HSE06 on r2SCAN geometries predicts that an extra Sb atom in amorphous SiO2 (charge -1, Fermi level at mid-gap, mean over cells' lowest sites) (remark: not checked against measurements; a learned potential made the glass) has a solution energy relative to a free Sb atom of 2.43 eV. rev-vdW-DF2//r2SCAN+rVV10 gives the removal of one surface atom as H2O(g) on HCl-adsorbed rutile TiO2(110) (surface density 2.6 HCl nm⁻², no preadsorbed species) (lateral cell area of 1.15 nm²) (remark: not checked against measurements; an upper bound; sensitive to the slab's thickness) a lowest-energy removal cost among the sites examined, any ligands taken off the surface of 1.94 eV. r2SCAN+rVV10 gives the etch step *Al + *OH + HBr(g) → *Al-Br + H2O(g) (HBr turning OH into H2O; once the site has reacted with 1 HBr) on clean alpha-Al2O3 (0001) (periodic slab with a lateral area of 1.37 nm²) a pre-reaction highest occupied energy level of the slab with respect to vacuum of -6.95 eV, a lowest unoccupied orbital energy of the initial slab on the absolute vacuum scale of -1.95 eV and a change in outward dipole moment per cell from the initial surface to the transition state of 0.10 e Å. scalar-relativistic r2SCAN gives the barium–hafnium neutral-atom pair in isolation (lowest-energy electronic solution found, vs. two non-interacting atoms) (remark: not checked against measurements; lacks spin-orbit coupling, which matters here) a two-body interaction energy at 1.1 Å separation of 199.6 eV, a two-body interaction energy at 1.2 Å separation of 132.7 eV, a two-body interaction energy at 1.3 Å separation of 89.13 eV, a two-body interaction energy at 1.4 Å separation of 59.79 eV, a two-body interaction energy at 1.5 Å separation of 40.03 eV and a two-body interaction energy at 1.6 Å separation of 26.76 eV. DFT (r2SCAN) predicts that Mo in hcp Ru at the symmetric tilt grain boundary with boundary plane (11-21) and rotation axis [1-100] (1 solute atom per 0.84 nm²) (remark: only its sign was checked against measurements; the host has moments that may be an artifact) has a ΔW_sep per solute atom (Rice-Wang), solute at the most stable site of either fracture surface, negative for embrittlement of -0.11 eV and a Δ(2γ_int), solute at its most stable site on either fracture surface of -0.02 J m⁻². optB88-vdW//rev-vdW-DF2 predicts that the fragmentation of surface-bound Ni(CH3N(CH3)CH2CHN(CH3)CH3) into adsorbed atomic nickel and adsorbed CH3N(CH3)CH2CHN(CH3)CH3 on the silicon-terminated NiSi2(111) facet (remark: the same calculation in rev-vdW-DF2 missed its lab check; an earlier saddle may be higher) has an Ea from the adsorbed reactant of 0.86 eV. DFT (r2SCAN) predicts that a free-standing (0001) slab, 1.51 nm thick, of Os (P63/mmc) (number of atomic layers N = 7) has a geometry-optimised interlayer separation (layers 1 and 2 from the top) of 2.082 Å, a geometry-optimised interlayer separation (layers 2 and 3 from the top) of 2.156 Å and a geometry-optimised interlayer separation (layers 3 and 4 from the top) of 2.173 Å. r2SCAN+rVV10 gives a C atom (bonded to 3 H and C; one of 2 alike) of gaseous tricarbonyl(2,3-dimethylbutadiene)ruthenium (Ru(dmbd)(CO)3) (molecule in vacuo) a bonded C–H distance of 1.09 Å and a carbon–carbon bond length of 1.50 Å. PBE0-D3(BJ) predicts that the gas-phase reaction BH3(NMe3) → BH3 + NMe3 (remark: this method missed its lab check) has an enthalpy of bond dissociation at 298 K of 160.6 kJ/mol and an entropy of reaction at 298 K and 1 bar of 161 J/(mol K). hybrid DFT (HSE06) gives a Si dangling bond (backed by three Si, a centre of the Pb family) near the interface of SiO2 on Si0.75Ge0.25(110) strained to Si (0.8 Å into the Si0.75Ge0.25 from interface 2) (remark: one site in one model; shallow levels aren't counted) a charge state with minimum formation energy at the Si0.75Ge0.25 VBM of 0.00 e and a stable charge state for the Fermi level at the Si0.75Ge0.25 conduction band minimum of -1 e. rev-vdW-DF2 predicts that the Al-terminated RuAl(100) slab with one Ti atom substituted for Al in its uppermost atomic plane has a height of Ti relative to the top atomic plane of the clean surface of 0.04 Å, a Δr(Ti) relative to the lattice site of 0.04 Å, a closest titanium–ruthenium contact distance of 2.46 Å, a closest titanium–aluminum contact distance of 2.86 Å, a net Bader charge of Ti of 1.12 e and a maximum relaxation distance of any host atom of 0.04 Å. optB88-vdW//r2SCAN+rVV10 gives the reaction BuNH2 → C4H10N* + H* (by N-H scission; BuNH2 = butylamine) on bare W(110) slab (lateral cell area: 1.13 nm²) (remark: not checked against measurements) a ΔE, separated reactants → adsorbed products of -2.35 eV. optB88-vdW//r2SCAN+rVV10 gives an inhibitor layer of HCOOH (bound by HCOOH + NH2* → CHO2* + NH3) on a-Si3N4 with 4.3 NH2/nm² and 4.3 NH/nm² (lateral cell area: 1.16 nm²) (remark: r2SCAN+rVV10 missed its lab check on layers' densities and losses; one patch of a glass that a learned potential made; the slab has a lower form) a saturation density of molecules, until sites are exhausted or further molecules bind over 0.6 eV more weakly than the first of 4.3 molecules per nm². ωB97M-V//ωB97X-D3(BJ) predicts that gaseous AlMe3(NCMe) (name: (acetonitrile)trimethylaluminium) has a N 2p weight in the excess-electron MO of the relaxed anion of 36 %, a C 2p weight in the excess-electron MO of the relaxed anion of 36 %, a C 2s weight in the excess-electron MO of the relaxed anion of 12 %, a H 1s weight in the excess-electron MO of the relaxed anion of 5 %, a proportion of the added electron's orbital lying outside the occupied shells of the free atoms at the optimized anion geometry of 8 % and an excess-electron orbital RMS radius (optimised anion) of 1.9 Å. CCSD(T)//ωB97X-D3(BJ) predicts that gaseous V(NEtMe) (name: (ethylmethylamido)vanadium) (remark: not checked against measurements) has an ionisation energy (vertical) of 6.14 eV, an adiabatic IP (cation undergoes rearrangement) of 5.80 eV, an electron affinity (vertical) of 0.62 eV, an adiabatic electron affinity (AEA) of 0.73 eV and an anion vertical detachment energy of 0.78 eV. rev-vdW-DF2 predicts that the band of the Si-O stretch of OH bonded to Si (the lower in wavenumber of 2 such; 2 modes per cell) on amorphous Si2N2O surface carrying 1.7 × 10¹⁴ NH2, 3.4 × 10¹⁴ OH and 3.4 × 10¹⁴ NH per cm² (lateral cell size 1.2 nm²) (remark: such values missed their lab check in r2SCAN+rVV10; one small patch, and a learned potential made the glass) has an intensity-weighted average harmonic wavenumber of 861 cm-1. HSE06 on r2SCAN geometries gives an O atom (bonded to 2 In and 3 Zn; 3.65 Å from the defect) at interstitial H (charge -1; as H on metal; nearest metals In at 1.8 Å, In at 2.0 Å, In at 3.3 Å, Zn at 3.4 Å and Ga at 3.4 Å) in a-InGaZnO4 (low density, 5.53 g/cc) (remark: such values missed their lab check; a learned potential made the glass; usually not the lowest form at this charge) a C_Q(¹⁷O) of -1.63 MHz. HISS predicts that self-trapped holes (peroxide, charge state +2) in amorphous In-Zn-O (In:Zn = 1:2) (remark: a learned potential made the glass; not checked against measurements, and a related check on crystals missed) has a standard deviation σ of the defect transition level between charge states +2 and 0, over sites at the VB top of 0.18 eV and a site-to-site standard deviation of the +2/0 thermodynamic transition level measured from the valence band maximum (sites at the valence band edge) of 0.12 eV. scalar-relativistic CCSD(T) gives the molybdenum–lutetium neutral-atom pair in isolation (lowest-lying state found, central collision (b = 0), energy in the centre-of-mass frame) (remark: not checked against measurements) a closest-approach distance at 10 eV of 1.597 Å, a closest-approach distance at 30 eV of 1.395 Å, a closest-approach distance at 100 eV of 1.148 Å, a closest-approach distance at 300 eV of 0.928 Å, a closest-approach distance at 1000 eV of 0.699 Å and a closest-approach distance at 3000 eV of 0.518 Å. PBEsol ΔSCF on r2SCAN+rVV10 geometries gives a Zr atom (in Cl3Zr; bonded to 3 Cl, and to O of the surface) of reacted ZrCl4 (split into Cl3Zr (on O) and Cl (on Si)) on CH3-functionalized a-SiO2 with 4.1 Si-CH3 sites per nm² (adsorbate coverage of 0.69 per nm²) (remark: its lab check passed, but had no case like this; one small patch, and a learned potential made the glass; its calibration, in a metal, may not carry over; other products may be lower; less sure for a transition metal in a compound) an EB(Zr 3d5/2) (adsorbate-free surface E_vac = 0, calibrated to one experimental line) of 187.46 eV. r2SCAN-D4/SMD//B3LYP-D4 with 12 explicit outer waters gives the aqueous equilibrium [NbO(O2)2(H2O)2]⁻ + H2O2 ⇌ [Nb(O2)3(H2O)]⁻ + 2 H2O (ligand, in any protonation state: peroxide) (remark: not checked against measurements, and ωB97M-V/SMD's mean absolute error on binding constants is 1.8 log units) a decadic logarithm of Keq at 25 °C of 3.5. CCSD(T)//ωB97X-D3(BJ) gives the gas-phase dissociative electron attachment e⁻ + Mo(NtBu) → Mo⁻ + NtBu (remark: not checked against measurements; some of this molecule's thresholds have a large triples correction; a ground state's spin is unsure; spin-contaminated) a thermochemical threshold Eth(0 K) of 3.05 eV. r2SCAN-D4//ωB97X-D3(BJ) gives gaseous NCl2 (name: nitrogen dichloride) (remark: not checked against measurements) an ionisation energy (vertical) of 10.17 eV, a first adiabatic ionization energy of 10.06 eV, an electron affinity (vertical) of 1.39 eV, an adiabatic electron affinity (AEA) with the anion as a loose complex of fragments of 2.12 eV and an anion VDE (anion is a weakly bound complex of fragments) of 3.99 eV. LAK on r2SCAN geometries predicts that an O atom (bonded to 2 Ga and 1 Zn; 3.64 Å from the defect) at interstitial H (charge -1; as a hydroxyl; nearest metals Ga at 2.3 Å, Zn at 2.8 Å, Ga at 3.0 Å, Ga at 3.1 Å and Ga at 3.1 Å) in amorphous GaZnO_x (Ga/Zn = 5/1) (remark: such values missed their lab check; a learned potential made the glass; metals trap two of the electrons, and in HSE06 such forms are almost never as stable as charge +1) has a C_Q(¹⁷O) of 4.70 MHz.